First-principles data

When the reaction RuCp2 → C10H9Ru* + H* (by C-H scission; RuCp2 = bis(cyclopentadienyl)ruthenium) on clean iridium (111) surface (1.02 nm² supercell, gas pressure 10 Pa) is calculated with transition-state theory on rev-vdW-DF2//r²SCAN+rVV10 (remark: this method missed its lab check on sticking probabilities; a higher saddle may lie on the way; assumes that the H is carried off; crowded by its periodic images; the adsorbed molecule has a nearly broken bond), the log10 of the net turnover frequency in s⁻¹ at 150 °C, neglecting competing reactions is -1.0, the log10 of the net turnover frequency in s⁻¹ at 250 °C, neglecting competing reactions is 1.7, the log10 of the net turnover frequency in s⁻¹ at 350 °C, neglecting competing reactions is 3.5 and the log10 of the net turnover frequency in s⁻¹ at 450 °C, neglecting competing reactions is 4.0.
We ran transition-state theory on optB88-vdW//r²SCAN+rVV10 on the reaction MoO2Cl2 → MoO2Cl* + Cl* at a full inhibitor layer of bis(dimethylamino)dimethylsilane (bound by SiMe2(NMe2)2 → SiC4H12N* + C2H6N*; 1.3 per nm²), less one molecule per cell, on distorted cubic TaN(100), bare (1.54 nm² supercell, gas pressure 10 Pa) (remark: not checked against measurements; its electronic state is in doubt; other bonds change too; the ideal slab's distortion is peculiar to this cell; with estimated vibrations) and found that its log10 of the net turnover frequency in s⁻¹ at 250 °C, neglecting competing reactions is 4.2, its log10 of the net turnover frequency in s⁻¹ at 400 °C, neglecting competing reactions is 4.0 and its log10 of the net turnover frequency in s⁻¹ at 550 °C, neglecting competing reactions is 3.6.
When the reaction MoO2Cl2 → MoO2Cl* + Cl* at a full inhibitor layer of acetylacetone (enol) (bound by Hacac + OH* → C5H7O2* + H2O; 2.8 per nm²) on wurtzite CoO(0001) with 5.7 bridging OH per nm² (a model of cobalt's native oxide) (1.40 nm² cell, gas at 10 Pa) is calculated with transition-state theory on rev-vdW-DF2//r²SCAN+rVV10 (remark: not checked against measurements; a lower path may exist; from a constrained structure, not a true saddle; its electronic state is in doubt; the product can fall back, so it assumes a further step that takes 1 s; the top may be a constrained point on the way into the layer; this method nearly closes the oxide's gap; with estimated vibrations), the log10 of the net turnover frequency in s⁻¹ at 250 °C, neglecting competing reactions is -4.0, the log10 of the net turnover frequency in s⁻¹ at 400 °C, neglecting competing reactions is -2.4 and the log10 of the net turnover frequency in s⁻¹ at 550 °C, neglecting competing reactions is -2.1.
When the reaction Ge-H* + MoOCl4 → Ge-Cl* + MoHOCl3 on dimerized Ge(100)-(2×1) surface saturated with one H atom per dimer atom (1.28 nm² supercell, gas pressure 10 Pa) is calculated with transition-state theory on r²SCAN+rVV10 (remark: this method missed its lab check on sticking probabilities; an electron probably moves on adsorption), the log10 of the net turnover frequency in s⁻¹ at 150 °C, neglecting competing reactions is 0.1, the log10 of the net turnover frequency in s⁻¹ at 250 °C, neglecting competing reactions is 0.0, the log10 of the net turnover frequency in s⁻¹ at 350 °C, neglecting competing reactions is 0.0 and the log10 of the net turnover frequency in s⁻¹ at 450 °C, neglecting competing reactions is 0.0.
We ran transition-state theory on optB88-vdW//r²SCAN+rVV10 on the reaction WOCl4 → WOCl3* + Cl* at a full inhibitor layer of (dimethylamino)trimethylsilane (bound by SiMe3(NMe2) → SiC5H14N* + ½ H2; 2.0 per nm²), less one molecule per cell, on clean tungsten (110) surface (1.48 nm² supercell, gas pressure 10 Pa) (remark: not checked against measurements; an upper limit; with estimated vibrations) and found that its log10 of the net turnover frequency in s⁻¹ at 250 °C, neglecting competing reactions is 4.1, its log10 of the net turnover frequency in s⁻¹ at 400 °C, neglecting competing reactions is 4.0 and its log10 of the net turnover frequency in s⁻¹ at 550 °C, neglecting competing reactions is 4.0.
We ran transition-state theory on r²SCAN+rVV10 on the reaction O-[C5H5N]* + MoO2Cl2 → O-MoOCl2(O[C5H5N])* at a full inhibitor layer of pyridine (bound by pyridine → C5H4N* + H*; 2.0 per nm²), less one molecule per cell, on a-MoO₃ with 4.1 OH/nm² (Mo native oxide model) (1.46 nm² supercell, gas pressure 10 Pa) (remark: not checked against measurements; a lower path may exist; a structure isn't fully relaxed; from a constrained structure, not a true saddle; its electronic state is in doubt; one patch of a glass that a learned potential made; the product can fall back, so it assumes a further step that takes 1 s; with estimated vibrations) and found that its log10 of the net turnover frequency in s⁻¹ at 250 °C, neglecting competing reactions is -12.8, its log10 of the net turnover frequency in s⁻¹ at 400 °C, neglecting competing reactions is -13.1 and its log10 of the net turnover frequency in s⁻¹ at 550 °C, neglecting competing reactions is -13.3.
We ran transition-state theory on r²SCAN+rVV10 on the reaction Mo(MeCp)(CO)2(NO) → Mo(MeCp)(CO)(NO)* + CO (Mo(MeCp)(CO)2(NO) = dicarbonyl(methylcyclopentadienyl)(nitrosyl)molybdenum) at a full inhibitor layer of acetic acid (bound by AcOH + OH* → C2H3O2* + H2O; 3.4 per nm²), less one molecule per cell, on amorphous SiO2 with 4.1 OH per nm² (1.45 nm² cell, gas at 10 Pa) (remark: not checked against measurements; an unconfirmed saddle; one patch of a glass that a learned potential made; the slab has a lower form; with estimated vibrations) and found that its log10 of the net turnover frequency in s⁻¹ at 150 °C, neglecting competing reactions is -15.6, its log10 of the net turnover frequency in s⁻¹ at 250 °C, neglecting competing reactions is -13.0 and its log10 of the net turnover frequency in s⁻¹ at 350 °C, neglecting competing reactions is -11.2.
When the reaction MoCl5 → MoCl4* + Cl* at a full inhibitor layer of butanethiol (bound by BuSH → C4H9S* + ½ H2; 6.5 per nm²) on bare NiAl(110) (0.92 nm² cell, gas at 10 Pa) is calculated with transition-state theory on rev-vdW-DF2//r²SCAN+rVV10 (remark: not checked against measurements; a higher saddle may lie on the way; a surface atom is drawn up, over an unknown barrier; an unconfirmed saddle; the adsorbed precursor is ionized, so this holds only at about one per cell; the inhibitors move aside, over an unknown barrier; the product can fall back, so it assumes a further step that takes 1 s; with estimated vibrations), the log10 of the net turnover frequency in s⁻¹ at 250 °C, neglecting competing reactions is -22.2, the log10 of the net turnover frequency in s⁻¹ at 400 °C, neglecting competing reactions is -20.4 and the log10 of the net turnover frequency in s⁻¹ at 550 °C, neglecting competing reactions is -19.2.
We ran transition-state theory on r²SCAN+rVV10 on the reaction C4H7O2* + H2 → nPrCOOH + H* at a full inhibitor layer of butanoic acid (bound by nPrCOOH + OH* → C4H7O2* + H2O; 4.5 per nm²) on amorphous Al2O3 with 7.2 OH per nm² (1.11 nm² cell, gas at 10 Pa) (remark: this method missed its lab check on layers' densities and losses; a higher saddle may lie on the way; one patch of a glass that a learned potential made; the loss may only thin the layer; the reference surface relaxed to a lower form; the slab has a lower form) and found that its log10 of the net turnover frequency in s⁻¹ at 150 °C, neglecting competing reactions is -19.6, its log10 of the net turnover frequency in s⁻¹ at 250 °C, neglecting competing reactions is -15.3, its log10 of the net turnover frequency in s⁻¹ at 350 °C, neglecting competing reactions is -12.4 and its log10 of the net turnover frequency in s⁻¹ at 450 °C, neglecting competing reactions is -10.3.
When the reaction HfCl4 → HfCl3* + Cl* at a full inhibitor layer of benzoic acid (bound by PhCOOH + OH* → C7H5O2* + H2O; 5.0 per nm²) on amorphous HfO2 with 6.7 OH per nm² (1.19 nm² cell, gas at 10 Pa) is calculated with transition-state theory on optB88-vdW//r²SCAN+rVV10 (remark: not checked against measurements; a higher saddle may lie on the way; one patch of a glass that a learned potential made; the product can fall back, so it assumes a further step that takes 1 s; with estimated vibrations), the log10 of the net turnover frequency in s⁻¹ at 150 °C, neglecting competing reactions is -40.8, the log10 of the net turnover frequency in s⁻¹ at 250 °C, neglecting competing reactions is -35.5 and the log10 of the net turnover frequency in s⁻¹ at 350 °C, neglecting competing reactions is -32.0.
When the reaction C5H14NSi* → CH2* + C4H12NSi* at a full inhibitor layer of (dimethylamino)trimethylsilane (bound by SiMe3(NMe2) → SiC5H14N* + ½ H2; 2.0 per nm²) on bare Cu(100) (1.01 nm² cell) is calculated with transition-state theory on r²SCAN+rVV10 (remark: this method missed its lab check on layers' densities and losses; an unconfirmed saddle; faster ways of decomposing weren't searched; the product can fall back, so it assumes a further step that takes 1 s; the products may lie far above their lowest places; with estimated vibrations), the log10 of the net turnover frequency in s⁻¹ at 150 °C, neglecting competing reactions is -11.1, the log10 of the net turnover frequency in s⁻¹ at 250 °C, neglecting competing reactions is -9.0, the log10 of the net turnover frequency in s⁻¹ at 350 °C, neglecting competing reactions is -7.5 and the log10 of the net turnover frequency in s⁻¹ at 450 °C, neglecting competing reactions is -6.5.
When the reaction N-H* + Ru(EtCp)(NC4H4) → N-Ru(EtCp)* + pyrrole (Ru(EtCp)(NC4H4) = (ethylcyclopentadienyl)(pyrrolyl)ruthenium) on amorphous Si3N4 with 4.3 NH2 and 4.3 NH per nm² (1.16 nm² cell, gas at 10 Pa) is calculated with transition-state theory on r²SCAN+rVV10 (remark: this method missed its lab check on sticking probabilities; an upper limit; its edge-sharing tetrahedra may be unusually reactive; one patch of a glass that a learned potential made; the slab has a lower form), the log10 of the net turnover frequency in s⁻¹ at 150 °C, neglecting competing reactions is -5.6, the log10 of the net turnover frequency in s⁻¹ at 250 °C, neglecting competing reactions is -4.8, the log10 of the net turnover frequency in s⁻¹ at 350 °C, neglecting competing reactions is -4.2 and the log10 of the net turnover frequency in s⁻¹ at 450 °C, neglecting competing reactions is -3.8.
We ran transition-state theory on r²SCAN+rVV10 on the reaction Hf(NMe2)4 → C8H23HfN4* + H* (by C-H scission; Hf(NMe2)4 = tetrakis(dimethylamido)hafnium) at a full inhibitor layer of (dimethylamino)trimethylsilane (bound by SiMe3(NMe2) → SiC4H12N* + CH3*; 1.1 per nm²) on bare WC(0001), ending in W (0.88 nm² cell, gas at 10 Pa) (remark: not checked against measurements; assumes that the H is carried off; from a constrained structure, not a true saddle; other bonds change too; with estimated vibrations) and found that its log10 of the net turnover frequency in s⁻¹ at 150 °C, neglecting competing reactions is -1.5, its log10 of the net turnover frequency in s⁻¹ at 250 °C, neglecting competing reactions is -2.6 and its log10 of the net turnover frequency in s⁻¹ at 350 °C, neglecting competing reactions is -3.3.
When the reaction MoF6 → MoF4* + F* + F* at a full inhibitor layer of butylphosphonic acid (bound by BuPO3H2 → PC4H10O3* + ½ H2; 5.9 per nm²) on clean molybdenum (110) surface (1.54 nm² supercell, gas pressure 10 Pa) is calculated with transition-state theory on r²SCAN+rVV10 (remark: not checked against measurements; a higher saddle may lie on the way; an inhibitor lifts off the surface, over an unknown barrier; each molecule is taken to wait as the bound ion; from a constrained structure, not a true saddle; includes a rearrangement of the surface; the adsorbed precursor is ionized, so this holds only at about one per cell; the inhibitors move aside, over an unknown barrier; the product can fall back, so it assumes a further step that takes 1 s; the top may be a constrained point on the way into the layer; with estimated vibrations), the log10 of the net turnover frequency in s⁻¹ at 250 °C, neglecting competing reactions is -23.1, the log10 of the net turnover frequency in s⁻¹ at 400 °C, neglecting competing reactions is -19.1 and the log10 of the net turnover frequency in s⁻¹ at 550 °C, neglecting competing reactions is -17.8.
We ran transition-state theory on rev-vdW-DF2//r²SCAN+rVV10 on the reaction [C5H14NSi]* + CoCp2 → C5H5* + [C5H14NSi]Co(C5H5)* (CoCp2 = bis(cyclopentadienyl)cobalt) at a full inhibitor layer of (dimethylamino)trimethylsilane (bound by SiMe3(NMe2) → SiC5H14N* + ½ H2; 1.9 per nm²) on clean ruthenium (0001) surface (1.57 nm² supercell, gas pressure 10 Pa) (remark: not checked against measurements; from a constrained structure, not a true saddle; its electronic state is in doubt; the final products' energy is unknown; with estimated vibrations) and found that its log10 of the net turnover frequency in s⁻¹ at 150 °C, neglecting competing reactions is -43.7, its log10 of the net turnover frequency in s⁻¹ at 250 °C, neglecting competing reactions is -35.6 and its log10 of the net turnover frequency in s⁻¹ at 350 °C, neglecting competing reactions is -29.9.
When the reaction [C4H9O3P]H* + HfCl4 → [C4H9O3P]HfCl3* + HCl at a full inhibitor layer of butylphosphonic acid (bound by BuPO3H2 + OH* → PC4H10O3* + H2O; 1.4 per nm²), less one molecule per cell, on amorphous WO₃ with an OH density of 4.1 nm⁻², as a model of native W oxide (1.46 nm² supercell, gas pressure 10 Pa) is calculated with transition-state theory on HSE06-D3(BJ)//r²SCAN+rVV10 (remark: not checked against measurements; one patch of a glass that a learned potential made; with estimated vibrations), the log10 of the net turnover frequency in s⁻¹ at 150 °C, neglecting competing reactions is 4.2, the log10 of the net turnover frequency in s⁻¹ at 250 °C, neglecting competing reactions is 4.1 and the log10 of the net turnover frequency in s⁻¹ at 350 °C, neglecting competing reactions is 4.1.